formula	system	functional	remark	result
bare Ru(0001)	reaction Hf(MeCp)2Me(OMe) → Hf(MeCp)2(OMe)* + Me* (Hf(MeCp)2Me(OMe) = methoxo(methyl)bis(methylcyclopentadienyl)hafnium) at a full inhibitor layer of 3-hexyne (bound by hexyne → C6H9* + ½ H2; 3.2 per nm²), less one molecule per cell,, 1.57 nm² cell	rev-vdW-DF2//r2SCAN+rVV10	not checked against measurements; a product has no bond to the surface, and might desorb	reaction energy from the separated reactants to the adsorbed products 0.27 eV
Si(110), with one F on each top Si atom	etch step (*Si)SiF3 → *SiF + SiF2(g) (SiF2 leaving; once the site has reacted with 2 F2), 1.25 nm² cell	HSE06-D3(BJ)//r2SCAN+rVV10 with a CCSD(T) cluster correction	r2SCAN+rVV10 missed its lab check on desorption; may include the relief of strain in an etched pit	energy change on reaction to the separated products 1.02 eV; energy required to desorb the volatile reaction product 0.17 eV
α-cristobalite SiO2(101) slab terminated with chlorine at 4.9 atoms/nm²	reaction aniline → NHPh* + H* (by N-H scission, opening one of the surface's Si-O bonds), 1.63 nm² supercell	ωB97M-V//r2SCAN+rVV10	not checked against measurements	reaction energy from the separated reactants to the adsorbed products 0.67 eV
reaction Si2H6* + Cl* → SiH3SiH2* + HCl* on Rh(111) precovered with 6.0 Cl per nm²	surface cell area 1.01 nm²	rev-vdW-DF2	not checked against measurements; it may split as it lands; a bond is so stretched that an adsorbate may be little more than its pieces; an adsorbed state may be short-lived	ΔE_rxn (species adsorbed separately) -2.40 eV
bare Cu(111)	reaction Hf(NEtMe)4 → Hf(NEtMe)3* + NEtMe* (Hf(NEtMe)4 = tetrakis(ethylmethylamido)hafnium) at a full inhibitor layer of acetylacetone (enol) (bound by Hacac → C5H7O2* + ½ H2; 2.7 per nm²), less one molecule per cell,, 1.48 nm² cell	rev-vdW-DF2//r2SCAN+rVV10	not checked against measurements; the inhibitors move aside, over an unknown barrier	reaction energy from the separated reactants to the adsorbed products 0.68 eV
the reaction cyclo[CH(SiI)CHCHCHCH]* → (Cp)* + SiI* on Si-terminated tetragonal MoSi2(112)	-	rev-vdW-DF2	not checked against measurements; the surface itself rearranges	ΔE_rxn (species adsorbed separately) 0.45 eV
Al(C2H5)3* fragmentation step giving Al(C2H5)2* + C2H5* on a RhAl(110) slab with an Al/Rh mixed termination	-	r2SCAN+rVV10//rev-vdW-DF2	this method puts whole depositions too far uphill	ΔE_rxn (species adsorbed separately) -0.16 eV
the reaction BH2OH* → BHOH* + H* on W(110)	-	r2SCAN+rVV10//rev-vdW-DF2	not checked against measurements	ΔE_rxn (species adsorbed separately) -0.19 eV